DFT results

At the r²SCAN level, a titanium-on-germanium substitution in GeSi3 (P-4m2) (an ordered alloy) shows an off-center distance of the Ti dopant, charge state 0 of 0.09 Å.